Calculated properties

At the HSE06 on r2SCAN geometries level, an In atom (bonded to 6 O; 3.49 Å from the defect) at an O vacancy holding one H (charge +1; as H on metal; the missing O was bonded to 1 In, 1 Ga and 1 Zn; nearest metals Ga at 1.7 Å, Zn at 1.8 Å, In at 2.3 Å, Zn at 3.4 Å and In at 3.5 Å) in amorphous mixed oxide of indium, gallium and zinc in the atomic proportions 5:1:3 (remark: such values missed their lab check, which had only other elements; a learned potential made the glass) shows a QCC C_Q for In-115 of -144 MHz.

At the r2SCAN+rVV10 level, one Cs atom on free-standing monolayer GaSe with one Se vacancy in the upper face (remark: this method missed its lab check; may not be converged) shows a saddle-point energy for passing through, measured from the free-atom limit of 2.58 eV, a formation energy of the pass-through transition state, referenced to bulk Cs of 3.35 eV and a ΔETS for passing through the sheet (ref. adatom on pristine sheet) of 3.90 eV.

According to PBEsol ΔSCF on r2SCAN geometries, Be on In's site next to S on P's site in zinc-blende InP (space group F-43m) (charge 0, atom: In with 3 P at 2.54 to 2.56 Å and 1 S at 2.64 Å, 2.6 Å from the defect) (remark: such values missed their lab check, which had only other elements; one k-point can split like atoms by about 0.3 eV) has an In 3d core-level shift relative to the perfect crystal of 0.30 eV.

At the rev-vdW-DF2 level, N₂ on Ru(0001) with 3.1 Me-amd nm⁻² preadsorbed (1.59 nm² cell, Me-amd: N,N'-dimethylacetamidinate) shows a net atoms-in-molecules (AIM) charge of the adsorbate of -0.42 e, a ΔWF on adsorption of 0.04 eV and a top harmonic vibrational frequency of the adsorbed species of 1991 1/cm.

According to PBEsol on r2SCAN+rVV10 geometries, a short-circuited Ru(0001)/ZrO₂(111)/Ru(0001) capacitor with a polar Pca2_1 film (6 cation planes thick, hcp Ru strained to fit the film, abrupt single-domain model, polarization counted from cubic fluorite, with 1 O removed for each outermost cation at its top interface, polarized away from the top interface) (remark: not checked against measurements) has a top-contact Schottky barrier for electrons minus that of the stoichiometric contact of -0.20 eV.

At the harmonic transition-state theory on r2SCAN+rVV10//rev-vdW-DF2 level, the reaction Ni(tmeda)Cl2* → Ni(tmeda)Cl* + Cl* on Ni/Si-terminated NiSi(111) precovered with 5.2 Cl per nm² (1.54 nm² cell, tmeda: tetramethylethylenediamine) (remark: the same calculation in rev-vdW-DF2 missed its lab check on clean surfaces' barriers; the layer rearranges into a higher form than its reference, and a lower one may exist; the search may have missed a lower arrangement of the layer; any barrier to entering the layer is left out; may be too fast, as any rise to the separated fragments isn't counted; may be bound too weakly, as this method favours another spin) shows a log10 γ (reaction probability per gas-phase collision with the surface, no blocking by the layer, 300 °C) of 0.0.

At the harmonic transition-state theory on r2SCAN+rVV10//rev-vdW-DF2 level, the reaction CH3CH2OH* → CH3CHOH* + H* on Rh(111) precovered with 2.5 Me-amd per nm² (1.57 nm² cell, Me-amd: N,N'-dimethylacetamidinate) (remark: the same calculation in rev-vdW-DF2 missed its lab check on clean surfaces' barriers; the slab's lower magnetic state isn't used) shows a decadic logarithm of the forward rate coefficient in s⁻¹ at 200 °C of 5.8, a decadic logarithm of the forward rate coefficient in s⁻¹ at 300 °C of 7.0, a decadic logarithm of the forward rate coefficient in s⁻¹ at 400 °C of 7.8 and a log10 of the site-normalized backward rate constant in s⁻¹ at unit coverages, 300 °C of 5.6.

At the RPBE//rev-vdW-DF2 level, the reaction 8/3 MoSi2(s) + Mo(C6H6)2(g) → 11/3 MoC(s) + 16/3 SiC(s) + 3 CH4(g) (remark: this method missed its lab check, putting depositions too far uphill) shows a ΔEel for the reaction of -3.21 eV, a Gibbs free energy of reaction at 200 °C and 1 bar partial pressure of each gas of -4.51 eV, a Gibbs free energy of reaction at 300 °C and 1 bar partial pressure of each gas of -4.71 eV and a Gibbs free energy of reaction at 400 °C and 1 bar partial pressure of each gas of -4.90 eV.

At the PBEsol ΔSCF on r2SCAN+rVV10 geometries level, an N atom (in H3N2; bonded to H and N, and to 2 Ag of the surface) of the adsorbed product of the step N2H4 → NHNH2* + H* (N2H4 dissociates at a bond to H) on bare Ag(111) slab (areal coverage of 0.87 per square nanometer) (remark: not checked against measurements; the product may have lower forms) shows a N 1s CLS (reference: N bonded to 2 H and N in N₂H₄ gas, adsorbate-free surface WF added) of -3.31 eV.

According to HSE06+D3(BJ), S substituting for O near the interface of amorphous Al₂O₃ on single-layer MoS₂ (3.6 Å into the amorphous Al2O3 from interface 1, at a site bonded to 3 Al, Fermi level at the VBM of monolayer MoS2, against orthorhombic S8 and O2 molecules) (remark: one site in one model; includes a wider rearrangement of the stack; not converged with the cell's size; not checked against measurements) has a formation energy for a defect charge of +2 of 2.24 eV.

According to LAK on r2SCAN geometries, a Ga atom (bonded to 5 O at 1.83 to 2.01 Å) in amorphous mixed oxide of indium, gallium and zinc in the atomic proportions 1:2:1 (defect-free, melt-quenched sample 8) (remark: such values missed their lab check; a learned potential made the glass) has a ⁷¹Ga quadrupole coupling constant (C_Q) of -8.6 MHz.

At the LAK on r2SCAN geometries level, a Zn atom (bonded to 4 O; 2.17 Å from the defect) at an O vacancy holding two H (charge +2; as one H on metal and a hydroxyl; the missing O was bonded to 4 Zn; nearest metals Zn at 1.9 Å, Zn at 2.0 Å, Zn at 2.2 Å, Zn at 2.4 Å and Zn at 2.7 Å) in amorphous ternary oxide containing indium and zinc in a mole ratio of 1 to 5 (remark: such values missed their lab check; a learned potential made the glass; the sign means little, as η is near 1) shows a ⁶⁷Zn quadrupolar coupling constant C_Q of 11.1 MHz.

At the rev-vdW-DF2 level, the reaction SiH3Cl* → SiH2Cl* + H* on Co/Si-terminated CoSi(100) precovered with 1.9 (EtCp) per nm² (1.56 nm² cell) (remark: not checked against measurements; it may split as it lands) shows a reaction energy relative to isolated adsorbed species, without coadsorbate interactions of -0.01 eV.

At the CCSD(T)//ωB97X-D3(BJ) level, the gas-phase ligand exchange TiHCpCl2 + AlH3 → TiH2CpCl + AlH2Cl (remark: not checked against measurements) shows a ΔH of reaction at 298 K of 32.9 kJ/mol.

According to r²SCAN, a Zn atom (with a share of the trapped electrons; neighbours O at 2.05, 2.08 and 2.13 Å; nearest metal Ga at 2.60 Å; 1.84 Å from the defect) at an O vacancy (charge 0; the missing O was bonded to 2 Ga and 1 Zn; nearest metals Ga at 1.3 Å, Zn at 1.8 Å, Ga at 2.4 Å, Ga at 2.9 Å and Zn at 3.5 Å) in amorphous ternary oxide containing gallium and zinc in a mole ratio of 5 to 1 (remark: not checked against measurements; a learned potential made the glass; with the core hole its sign may differ) has an initial-state Zn 1s core-level shift (CLS) from the mean Zn binding energy in the defect-free film of 0.27 eV and an initial-state contribution to the Zn 1s binding energy shift, referenced to the same atom with no defect present of 0.58 eV.

According to HSE06 on r2SCAN+rVV10 geometries, a free-standing (011) film of 8 cation layers cut from polar orthorhombic (Pca21) ZrO2 (polar axis c, with 1 × (O replaced by N on the positive face and O replaced by F on the negative face) per 38 Å² cell) (remark: not checked against measurements) has a difference in vacuum energy level, positively poled face minus negatively poled face of -0.17 eV.

According to r2SCAN with HSE06 band edges + a polaron self-interaction correction, a strontium dopant on a boron site (Sr_B) in zinc-blende BN (remark: not converged with the cell's size; the host's gap may be too narrow; this method missed its lab check) has an E(0/-1) - E_VBM of 2.30 eV and an E_CBM - E(0/-1) of 3.49 eV.

At the PBEsol on HSE06 geometries level, a magnesium dopant on a hafnium site (Mg_Hf) in polar orthorhombic HfO₂ (space group #29) (charge -1, spin 1/2, about C1 symmetry, nucleus: Mg with 6 O at 2.10 to 2.22 Å, part of the defect, 2.11 Å from the atom with the most spin) (remark: this charge is never the stable one; the electron may be partly the host's own; the isotropic part lacks core polarization) shows an A_iso(²⁵Mg) of 2.47 MHz and an anisotropic ²⁵Mg hyperfine coupling constant b (A∥ = a + 2b) of -0.17 MHz.

According to r²SCAN, an O atom (of a hydroxyl; neighbours Ga at 1.89 Å (which has 4 O), Zn at 2.14 Å (5 O), In at 2.27 Å (5 O); H at 1.005 and 2.28 Å; 1.0 Å from the defect) at two interstitial H from a split H2 (charge 0; as one H on metal and a hydroxyl; the metals nearest to either H are Zn at 1.7 Å, Zn at 1.8 Å, Ga at 2.3 Å, Zn at 2.5 Å and In at 2.7 Å) in amorphous mixed oxide of indium, gallium and zinc in the atomic proportions 1:3:6 (remark: not checked against measurements; a learned potential made the glass; with the core hole its sign may differ) has an initial-state O 1s core-level shift (CLS) from the mean O binding energy in the defect-free film of 1.34 eV and an initial-state contribution to the O 1s binding energy shift, referenced to the same atom with no defect present of 1.71 eV.

At the HSE06 level, Te adatom on free-standing monolayer 2H-WSe₂ (remark: such sites, shapes and spins missed their lab check) shows a net spin polarization N_↑ − N_↓ in the +1 charge state of 1 μB, a nearest-neighbour Te–Se distance in charge state +1 of 2.48 angstrom, a z(Te) − z(outer atomic plane), charge state q = +1 of 2.40 angstrom, a net Bader charge of Te in the +1 charge state of 0.11 e, a net spin polarization N_↑ − N_↓ in the 0 charge state of 0.0 μB and a nearest-neighbour Te–Se distance in charge state 0 of 2.47 angstrom.

According to r²SCAN, the arsenic–indium complex (As_Te–In_Cd) in zinc-blende CdTe (space group #216) (defect charge of 0) (remark: such values missed their lab check, which had only other elements) has a Cd 3d binding-energy shift from the defect-free crystal in the initial-state approximation (average of 3 atoms 3.3 Å from the defect center) of -0.20 eV, a Te 3d binding-energy shift from the defect-free crystal in the initial-state approximation (average of 3 atoms 3.6 Å from the defect center) of 0.24 eV, a Te 3d binding-energy shift from the defect-free crystal in the initial-state approximation (average of 5 atoms 4.8 Å from the defect center) of -0.05 eV, a Te 3d binding-energy shift from the defect-free crystal in the initial-state approximation (average of 3 atoms 5.7 Å from the defect center) of -0.08 eV and a Cd 3d binding-energy shift from the defect-free crystal in the initial-state approximation (average of 2 atoms 6.0 Å from the defect center) of 0.09 eV.

At the transition-state theory on HSE06-D3(BJ)//r2SCAN+rVV10 with a ωB97M-V cluster correction level, the reaction O-H* + SiH3(NsBu2) → O-SiH3* + HNsBu2 (first ligand exchange; NsBu2 = di-sec-butylamido) on amorphous SiO₂ surface with 4.1 OH groups per square nanometer (cell area 1.45 nm²) (remark: r2SCAN+rVV10 missed its lab check on barriers; one patch of a glass that a learned potential made; the products lie above the transition state) shows a log₁₀(k / s⁻¹), barrier crossed from an intermediate, 100 °C of 11.2, a log₁₀(k / s⁻¹), barrier crossed from an intermediate, 200 °C of 11.6, a log₁₀(k / s⁻¹), barrier crossed from an intermediate, 300 °C of 11.8 and a log₁₀(k / s⁻¹), barrier crossed from an intermediate, 400 °C of 12.0.

At the LAK on r2SCAN geometries level, an O atom (bonded to 1 In and 2 Ga; 3.26 Å from the defect) at an O vacancy (charge +2; the missing O was bonded to 2 In, 1 Ga and 1 Zn; nearest metals In at 2.0 Å, Zn at 2.0 Å, In at 2.4 Å, Ga at 2.6 Å and Ga at 3.6 Å) in amorphous mixed oxide of indium, gallium and zinc in the atomic proportions 2:3:1 (remark: such values missed their lab check; a learned potential made the glass; the sign means little, as η is near 1) shows a ¹⁷O quadrupolar coupling constant C_Q of -2.63 MHz.

At the RPBE on rescaled rev-vdW-DF2 geometries level, Sb in place of one Si atom 2.7 Å below the Si-terminated hexagonal MoSi2(10-11) surface (remark: the same calculation in rev-vdW-DF2 missed its lab check on pure metals) shows a substitution energy E_sub with SbH₃ gas minus 3/2 H₂ as the Sb reservoir and solid Si as the Si reservoir of 0.95 eV and a seg. energy (ref. like site at depth 4.5 Å, negative favors this site) of -0.24 eV.

At the r2SCAN+rVV10 level, the reaction Zn (adatom) + Ga (top layer) → Zn (top layer) + Ga (adatom) (an adatom's exchange into the top layer) on GaP(110) surface without adsorbates (1.25 nm² supercell) (remark: not checked against measurements) shows an energy change of the reaction of -0.08 eV.

At the DD-PBE0 on HSE06 geometries level, Ga on Si's site next to interstitial Ni in diamond cubic Si (space group Fd-3m) (charge 0, spin 1/2, about Cs symmetry, nucleus: Si with 1 Ni at 2.31 Å and 4 Si at 2.35 to 2.46 Å, 2.31 Å from the atom with the most spin) (remark: the isotropic part lacks core polarization) shows a Fermi-contact hyperfine coupling a for silicon-29 of -6.92 MHz and an A_dip(²⁹Si) (A∥ = A_iso + 2A_dip) of -9.24 MHz.

At the LAK on r2SCAN geometries level, a Ga atom (bonded to 4 O; 3.12 Å from the defect) at an O vacancy holding one H (charge -1; as H on metal; the missing O was bonded to 2 In and 1 Ga; nearest metals In at 1.6 Å, Ga at 1.8 Å, In at 2.5 Å, Ga at 3.1 Å and Ga at 3.3 Å) in amorphous ternary oxide containing indium and gallium in a mole ratio of 1 to 2 (remark: such values missed their lab check; a learned potential made the glass; metals trap two of the electrons, and in HSE06 such forms are almost never as stable as charge +1) shows a ⁷¹Ga quadrupole coupling constant (C_Q) of 22.4 MHz.

According to r²SCAN, an erbium dopant on a titanium site (Er_Ti) in tetragonal PbTiO₃ (space group #99) has a Bader charge on Er for defect charge state q = -1 of 2.14 e.

At the LAK on r2SCAN geometries level, an O atom (bonded to 2 Ga and 1 Zn; 2.64 Å from the defect) at an O vacancy (charge +2; the missing O was bonded to 2 Ga and 1 Zn; nearest metals Ga at 1.7 Å, Ga at 2.0 Å, Zn at 2.3 Å, Ga at 2.6 Å and Ga at 2.7 Å) in amorphous ternary oxide containing gallium and zinc in a mole ratio of 1 to 1 (remark: such values missed their lab check; a learned potential made the glass) shows a ¹⁷O quadrupolar coupling constant C_Q of 5.32 MHz.

At the r2SCAN on HSE06 geometries level, the carbon–titanium complex (C_O–Ti_In) in bixbyite In₂O₃ (charge +2, spin 1/2, on the In site with 6 O at a mean 2.19 Å, about C1 symmetry, nucleus: O with 4 In at 2.11 to 2.25 Å, 3.45 Å from the atom with the most spin) (remark: in a test radical the isotropic part was over 25% off the all-electron value) shows a Fermi contact hyperfine coupling a_iso of ¹⁷O of -10.6 MHz and a uniaxial hyperfine constant b of the oxygen-17 nucleus (A∥ = a + 2b) of -4.03 MHz.

According to ωB97X-D3(BJ), the reactant complex of the gas-phase protolysis NbH3Cp2 + HI → NbH2Cp2I + H2 (singlet) has a Nb-H internuclear distance for the bond broken in going from reactants to products of 1.75 angstrom, a Mayer bond order of the Nb–H bond broken in the reaction of 0.78, a H-I internuclear distance for the bond broken in going from reactants to products of 1.66 angstrom, a Mayer bond order of the H–I bond broken in the reaction of 0.83, a separation of the niobium and iodine atoms between which the reaction forms a bond of 4.32 angstrom and a Nb–I Mayer BO (bond made in the reaction) of 0.07.

At the r2SCAN with half a core hole level, an O atom (neighbours Ga at 1.79 Å (which has 4 O), Zn at 2.02 Å (4 O), In at 2.10 Å (6 O)) in InGaZnO₄ in a low-density amorphous state at 5.53 g/cm³ (melt-quench model no. 8, without defects, 1 eV smearing, energy calibration from the experimental ZnO peak position) (remark: not checked against measurements; a learned potential made the glass) shows a cross section at the 1st of 3 maxima in the O K-edge NEXAFS spectrum of 1.01 Mb, a cross section at the 2nd of 3 maxima in the O K-edge NEXAFS of 0.99 Mb and a σ_abs at the 3rd of 3 O K-edge peaks of 0.46 Mb.